SiO2 (amorphous, surface OH: 4.1 nm⁻²), band of the bend of OH bonded to Si (mixed with the motion of the slab's own bonds; the lower in wavenumber of 2 such; one mode per cell) at the reacting site before the step O-H* + SiH2I2 → O-SiH2I* + HI, simulation cell of 1.5 nm²
functional: DFT (PBEsol)
remark: not checked against measurements; one small patch, and a learned potential made the glass; less sure, as it couples to atoms that were held
infrared intensity I⊥ (per cell, field perpendicular to the surface plane): 21 km/mol